Calculations on the reaction Ga-O-H* + InMe3 → Ga-O-InMe2* + CH4 (next cycle's ligand exchange; following O-H* + GaMe3 → O-GaMe2* + CH4 and then O-GaMe2* + H2O → O-GaMe(OH)* + CH4 and then O-GaMe(OH)* + H2O → O-Ga(OH)2* + CH4; the grafted Ga is bonded to one O and one OH of the surface) on α-cristobalite SiO₂(101) with a single-silanol surface concentration of 4.9 × 10¹⁴ cm⁻² (calculated in a cell of 1.63 square nanometers) with RPBE//r2SCAN+rVV10 (remark: not checked against measurements; the reference surface relaxed to a lower form; the starting fragment isn't quite the equation's) yield an energy change on reactant adsorption (adsorbed minus separated) of -0.16 eV, a reaction energy with reactants and products at infinite separation of -1.09 eV, an E(adsorbed products before desorption) − E(separated reactants) of -0.71 eV and a desorption energy of the gas-phase product of -0.38 eV.
With HSE06 ΔSCF on r2SCAN+rVV10 geometries, we obtain for an F atom (in F2N; bonded to N; F-N 1.39 Å) of reacted NF3 (split into F2N (on N) and F (on Hf)) on aminated m-HfO₂(001) surface with bridging NH₂ and bridging OH coverages of 3.8 and 3.8 nm⁻², respectively (coverage 0.95 × 10¹⁴ cm⁻²) (remark: not checked against measurements; the surface is metastable, as it has a lower form; other products may be lower; less sure, as electrons probably drifted into a level that the hole pulls down) a ΔBE(F 1s) vs. F bonded to N in NF₃(g) of -2.50 eV.